| compound | space group | theory | result |
|---|---|---|---|
| NbMoSi3C5 | Cm | r²SCAN | average distance from Nb to its 4 nearest neighbors 2.085 Å; average distance from Mo to its 4 nearest neighbors 2.079 Å |
| CdZnNbVO₇ | P1, No. 1 | PBE | average distance from Nb to its 4 nearest neighbors 1.893 Å |
| LaYNb₂O₈ | C2, No. 5 | PBEsol | average distance from Nb to its 4 nearest neighbors 1.880 Å |
| CdZnNb₂O₇ | C2, No. 5 | PBE | average distance from Nb to its 4 nearest neighbors 1.885 Å |